DFT results

Q: What does r2SCAN+rVV10 give for wurtzite AlN with 8.33% Hf on the cation sublattice and 8.33% C on the anion sublattice (stress-free, one quasi-random Al44Hf4C4N44 cell)?
A: The average volume per cation is 21.56 Å3, the c/a ratio is 1.558 and the average internal cell parameter u, in units of c is 0.3915.

Q: What does binary-encounter-Bethe (BEB) theory on Hartree-Fock orbitals with an ωB97M-V threshold give for gaseous YCl2I (name: dichloroiodoyttrium) (remark: not checked against measurements; Hartree-Fock's electronic state may differ from DFT's)?
A: The k_ion (Maxwellian electrons, kBT = 2 eV) is 4.9e-16 m³/s, the k_ion (Maxwellian electrons, kBT = 3 eV) is 4.1e-15 m³/s, the k_ion (Maxwellian electrons, kBT = 5 eV) is 2.6e-14 m³/s and the k_ion (Maxwellian electrons, kBT = 10 eV) is 1.2e-13 m³/s.

Task: estimate the DFT-r2SCAN result for an O atom (bonded to 1 In and 2 Ga; 3.08 Å from the defect) at interstitial H (charge -1; as H on metal; nearest metals Zn at 1.7 Å, In at 1.9 Å, Zn at 3.0 Å, Ga at 3.3 Å and Ga at 3.5 Å) in a-InGaZnO4 (low density, 5.53 g/cc) (remark: not checked against measurements; a learned potential made the glass; usually not the lowest form at this charge; without the cell's charged background, about 0.2 eV higher per unit of positive charge; with the core hole its sign may differ).
Answer: initial-state contribution to the O 1s binding energy shift from the average over O atoms in the defect-free film -0.31 eV and initial-state O 1s core-level binding energy shift relative to the same atom in the defect-free structure -0.10 eV

Task: estimate the r2SCAN+rVV10 result for a vacuum-separated HfO2 (001) slab containing 8 cation planes and constructed from the non-centrosymmetric orthorhombic structure (space group Pca2_1) (polar axis c, with 2 H2O taken up on each face per 26 Å² cell, faces named by its polarization as cut) (remark: not checked against measurements; the film left that phase as it relaxed, and what it became depends on the search; sensitive to the arrangement of H; the k-mesh can miss a band edge).
Answer: ionisation energy EI on the P+ side 4.90 eV and ionization energy of the negative polar surface 5.35 eV